Crystal; Space group; Theory; Cell volume per atom [Å³/atom]
Zn2SeS; P-4m2; r2SCAN+rVV10; 20.9